A tantalum dopant on a tin site (TaSn) in TiSn2O4 [P42/mbc] (1 in 8) was studied in GGA-PBEsol (remark: doubtful: the cell isn't fully relaxed), where its substitution energy equals 0.46 eV. The (001) surface plane of Bi2GaIn6 [C2/m] (7.9 Å film) was studied in HSE, where its theoretical band gap equals 0.00 eV. A silicon dopant on a gallium site (SiGa) (4-fold site) in Ga4FeSr [Pmma] (1 in 16) was studied in r²SCAN (remark: doubtful: a label or description may not fit the structure that was computed), where its substitution energy equals 0.04 eV. Se substituting for In in Bi2Te3-type In2Te3 [R-3m] (1 in 14) was studied in r²SCAN+rVV10, where its lattice constant a equals 4.239 Å, its lattice constant c equals 29.83 Å, its mean distance from the doped site to its 6 nearest neighbours equals 3.039 Å and its change in volume per atom equals 0.412 %. Within PBEsol+D3(BJ), the (11-20) surface of CsPbBiCl6 [P312] (3.7 Å film) (remark: doubtful: it includes the strain energy of another functional's geometry) is found to have a surface energy of 0.28 J/m2. Within r²SCAN, Br substituting for S (site 4 of 8) in WMo4S8Se2 [Cm] (1 in 24) (remark: doubtful: it includes the strain energy of another functional's geometry) is found to have a substitution energy of 1.56 eV. The (110) surface of Hf2RuZn [P4/mmm] (11.4 Å film) was studied in HSE, where its work function equals 4.35 eV. A neutral gallium vacancy defect (VGa) (site 3 of 3) in Ga3In4As7 [P1] (28-atom cell, from the pure elements) was studied in MACE-MPA-0 (machine-learned potential), where its formation energy equals 1.99 eV. A magnesium dopant on a titanium site (MgTi) in C15 Co2Ti (1 in 8) was studied in GGA-PBEsol, where its substitution energy equals 1.06 eV. Within MS-B86bl, C substituting for Si in Zr2MoSi2 [P4/mbm] (1 in 12) is found to have a density of states within about 0.4 eV of the Fermi level of 0.376 states/eV per atom. Within HSE, the (11-20) surface plane of ScRbTe2 [R-3m] (8.5 Å film) is found to have a surface energy of 0.33 J/m2. Within BLYP, the (100) surface of LaIrGa3 [I4mm] (4.3 Å film) (remark: doubtful) is found to have a density of states within about 0.2 eV of the Fermi level of 0.933 states/eV per atom. Within HSE, KBr2Cl [Cm] (remark: doubtful: it relaxed to a cell whose proportions differ from the given one's by over 8%) is found to have a theoretical widest gap near the Fermi level of 3.330 eV and a theoretical gap between filled and empty levels of 3.330 eV. Ru substituting for Fe (site 2 of 3) in Li4NbFe3O12 [P2] (1 in 6) was studied in r²SCAN (remark: not the ground state), where its lattice constant a equals 4.823 Å, its lattice constant b equals 8.175 Å, its lattice constant c equals 4.900 Å, its mean distance from the doped site to its 6 nearest neighbours equals 1.933 Å and its change in volume per atom equals 1.715 %. GeSbSe [C2/m] was studied in HSE06+D3, where its theoretical smallest direct gap equals 1.228 eV. FeRu3Sc4 [I4/mmm] was studied in GGA-PBEsol, where its density of states within about 0.2 eV of the Fermi level equals 1.150 states/eV per atom, its spin polarisation near the Fermi level equals -52.49 %, its shear modulus (Hill average) equals 52.07 GPa, its Young's modulus (Hill average) equals 138.4 GPa, its elastic constant C11 equals 196.9 GPa and its elastic constant C12 equals 111.0 GPa. Within TM, TiMo5IrAg [Pmm2] is found to have a density of states within about 0.4 eV of the Fermi level of 0.990 states/eV per atom. NiO [R-3m] was studied in r²SCAN, where its largest spin moment on one atom equals 1.592 μB. Experimentally, it has an ordered moment of 1.8 μB (NaCl type, rhombohedrally distorted, for Ni). The (10-11) surface plane of Be2MgN2 [P-3m1] (11.4 Å film) was studied in HSE, where its electron affinity equals 0.93 eV. Within r²SCAN, a slab cut parallel to the (110) plane of BiAu (about 10 Å thick, with Cu for the outermost Au) is found to have a work function of 4.29 eV. ordered V3Mo0.5W0.5Mn4 [Fmmm] was studied in PET-OMat-S (machine-learned potential), where its bulk modulus equals 227 GPa. Within HSE, Cd2Re5MnGe4 [Cmmm] (remark: not the ground state) is found to have a net magnetic moment of 0.33 μB/atom. Within r²SCAN, a neutral fluorine vacancy defect (VF) (site 1 of 2) in CdKFr2F6 [I4/m] (30-atom cell, from the pure elements) (remark: doubtful: a label or description may not fit the structure that was computed) is found to have a formation energy of 0.72 eV. Within r²SCAN, a mercury dopant on a cadmium site (HgCd) in ordered Cd0.25Zn0.75Se0.5Te0.5 [P3m1] (1 in 4) is found to have a substitution energy of 0.84 eV. A neutral strontium vacancy defect (VSr) (5-fold site) in SRO (SrRuO3) [C2221] (40-atom cell) was studied in GGA-PBEsol, where its density of states within about 0.4 eV of the Fermi level equals 0.593 states/eV per atom. Ta4Co5 [I4/mmm] was studied in SevenNet-0 (machine-learned potential) (remark: without LO-TO splitting), where its highest zone-center phonon frequency equals 225 cm-1. Within GGA-PBEsol, Mn2La3N5 [Immm] (remark: not the ground state) is found to have a formation energy of -1.07 eV/atom. Br substituting for S in HfTaS2Se2 [C2/m] (1 in 12) was studied in PET-MAD-S 1.6 (machine-learned potential) (remark: doubtful: it includes the strain energy of another functional's geometry), where its substitution energy equals 0.04 eV. Within r²SCAN+rVV10, an iodine dopant on a sulfur site (IS) (site 3 of 4) in MoTiS2Se2 [Pm] (25% I) is found to have a density of states within about 0.4 eV of the Fermi level of 0.577 states/eV per atom. Within HSE, the (111) surface plane of Ir3Ru [Pm-3m] (6.6 Å film) (remark: doubtful: it includes the strain energy of another functional's geometry) is found to have a surface energy of 2.71 J/m2. Within HSE, a neutral Mo vacancy (next to 1 V and 7 W) in VW5Mo6 [Immm] (24-atom cell, from the pure elements) (remark: doubtful: it includes the strain energy of another functional's geometry) is found to have a formation energy of 4.27 eV. Within HSE, InNi4Pd [F-43m] is found to have a formation energy of -0.01 eV/atom.